DFT results

optB86b-vdW run on Ca₄SbCl₅ (Immm, #71) (remark: doubtful) finished: effective mass of electrons = 0.44 m0